Simulation summary

the (001) alpha-CV2 surface (7.5 Å thick layer) was studied in PBEsol, where its work function equals 3.4 eV.

the (110) MgZrRhIn surface (F-43m, No. 216) (7.0 Å thick layer) was studied in PBEsol, where its work function equals 3.9 eV.

Within HSE06, the (010) Fe3Si4 surface (C2/m, No. 12) (3.6 Å thick layer) is found to have a work function of 4.4 eV.

Within HSE06, the (11-20) Nb2GaC MAX phase surface (P63/mmc, No. 194) (6.2 Å thick layer) is found to have a work function of 3.5 eV.

Within LDA, the (110) PtAg3Zn4 surface (P4/mmm, No. 123) (10.2 Å thick layer) is found to have a work function of 4.9 eV.

A (110) film of Fe5WSi4 (about 8 Å thick (on the ordered crystal's own axes), with Co for the outermost Fe) was studied in BEEF-vdW, where its work function equals 5.0 eV.

Within HISS, the (11-20) Sc4Pt2AgZn surface (R-3m, No. 166) (7.0 Å thick layer) is found to have a work function of 3.8 eV.

Within r2SCAN, the (11-20) surface of Hf4InGaN2 (P-6m2) (6.4 Å film) is found to have a work function of 3.4 eV.

Within HSE12+SOC, the (100) surface of Ti2NbB4 (Immm) (7.6 Å film) is found to have a work function of 4.0 eV.

the (100) ScZr2Zn5 surface (I4/mmm, No. 139) (6.6 Å thick layer) was studied in HSE06, where its work function equals 4.0 eV.

The (11-20) surface of PtAg2Cu3 (R3m) (8.1 Å film) was studied in r2SCAN, where its work function equals 4.4 eV.

the (100) TiRuAgAl surface (I-4m2, No. 119) (3.7 Å thick layer) was studied in PBEsol, where its work function equals 3.8 eV.

Br at the Se position (BrSe) (next to 2 Mo and 1 W) in a sheet of WMoS2Se2 (substituted fraction x = 1/12) was studied in r2SCAN (remark: doubtful), where its work function equals 4.5 eV.

Within HSE06, the (11-20) YPd2Si surface (P63/mmc, No. 194) (10.6 Å thick layer) is found to have a work function of 4.0 eV.

The (10-11) surface of CaSn2Bi2 (R-3m) (7.7 Å film) was studied in r2SCAN, where its work function equals 4.2 eV.

Within HSE06, Bi at the Te position (BiTe) in a sheet of WTe2 (substituted fraction x = 1/24) is found to have a work function of 4.8 eV.

Within r2SCAN, the (10-11) Ta6Ru7 surface (R-3m, No. 166) (13.1 Å thick layer) is found to have a work function of 4.1 eV.

Within vdW-DF3-opt1, a (11-20) film of Mg4Pt2GaGe (about 11 Å thick (on the ordered crystal's own axes)) is found to have a work function of 4.4 eV.

the (100) ZrIn2Ga surface (I4/mmm, No. 139) (4.1 Å thick layer) was studied in PBEsol, where its work function equals 4.0 eV.

The (0001) surface of TiCo3 (P63/mmc) (18.5 Å film) was studied in PBEsol, where its work function equals 4.9 eV.

Within PBEsol, the (0001) surface of Mg6In8Ga (R-3) (12.2 Å film) is found to have a work function of 4.0 eV.

Within HSE06, a slab model of the (010) surface of Mg3In2Ga (~14 Å slab cut parallel to {110} of the tetragonal parent structure, with Al occupying the outermost Ga sites) is found to have a work function of 3.9 eV.

the (110) Ti4MoCo3 surface (P4/mmm, No. 123) (4.3 Å thick layer) was studied in PBEsol, where its work function equals 4.3 eV.

The (10-11) surface of Hf3N2 (R-3c) (6.8 Å film) was studied in LDA, where its work function equals 2.9 eV.

the (110) Ag2PdCoF6 surface (P-1, No. 2) (12.8 Å thick layer) was studied in PBEsol, where its work function equals 6.3 eV.

the (001) YbNi4P2 surface (P42/mnm, No. 136) (5.3 Å thick layer) was studied in PBEsol, where its work function equals 4.1 eV.

A slab model of the (100) surface of TiAu (thickness ~14 Å, Ag replacing the outermost Au atoms) was studied in r2SCAN (remark: doubtful), where its work function equals 4.2 eV.

Within HISS, the (100) Ti5Si surface (Cmmm, No. 65) (9.8 Å thick layer) is found to have a work function of 3.8 eV.

Within r2SCAN, the (100) MgPt5Pd2 surface (I4/mmm, No. 139) (3.9 Å thick layer) is found to have a work function of 5.1 eV.

Within mBEEF, the (100) Ca2MgPd2 surface (Immm, No. 71) (8.6 Å thick layer) is found to have a work function of 3.2 eV.

Within r2SCAN, the (11-20) surface of HfTaCN (P3m1) (6.2 Å film) is found to have a work function of 3.9 eV.

Within HSE06, the (110) Pt3Pd2 surface (I4/mmm, No. 139) (5.8 Å thick layer) is found to have a work function of 5.5 eV.